First-principles data

formula	symmetry	functional	remark	ΔEf [eV per atom]
Cu2Sc2C	R-3m, no. 166	vdW-DF-cx	doubtful: it includes the strain energy of another functional's geometry	-0.18